{"formula": "Ti₂MoCu", "sg": "P4/mmm, #123", "xc": "r2SCAN", "volume [Å³ per atom]": 15.1}
{"formula": "Mg₂GaSbN₄", "sg": "I4̄2m, #121", "xc": "r2SCAN", "volume [Å³ per atom]": 12.8}
{"formula": "IrZnGa₂", "sg": "P4₂/mnm, #136", "xc": "r2SCAN", "volume [Å³ per atom]": 17.5}
{"formula": "LaZnO", "sg": "R3̄m, #166", "xc": "r2SCAN", "volume [Å³ per atom]": 20.3}
{"formula": "Lu2HfN3", "sg": "P-3m1", "xc": "r2SCAN", "volume [Å³ per atom]": 12.6}
{"formula": "WOs", "sg": "P-6m2", "xc": "r2SCAN", "volume [Å³ per atom]": 14.9}
{"formula": "Cs₄FeSbO₆", "sg": "Amm2, #38", "xc": "r2SCAN+U", "volume [Å³ per atom]": 20.6}
{"formula": "Na2TlW2Mo2O12", "sg": "Cm", "xc": "r2SCAN", "volume [Å³ per atom]": 14.7}
{"formula": "BeGa₂O₄", "sg": "I4̄2d, #122", "xc": "PBEsol", "volume [Å³ per atom]": 10.1}
{"formula": "LuCu", "sg": "Pm-3m", "xc": "PBEsol", "volume [Å³ per atom]": 18.5}
{"formula": "Rb₇Na₆Cu₃₀Au₁₄", "sg": "P4/mmm, #123", "xc": "r2SCAN", "volume [Å³ per atom]": 18.7}
{"formula": "BiMgSbTeO₈", "sg": "C2, #5", "xc": "r2SCAN", "volume [Å³ per atom]": 12.1}
{"formula": "ZnGa₃HfN₅", "sg": "R3m, #160", "xc": "r2SCAN+rVV10", "volume [Å³ per atom]": 11.6}
{"formula": "HfTa₂", "sg": "P3̄m1, #164", "xc": "r2SCAN+D4", "volume [Å³ per atom]": 19.2}
{"formula": "Se2S", "sg": "C2/m", "xc": "r2SCAN+rVV10", "volume [Å³ per atom]": 23.8}
{"formula": "KRuO3", "sg": "P63/mmc", "xc": "r2SCAN", "volume [Å³ per atom]": 12.6}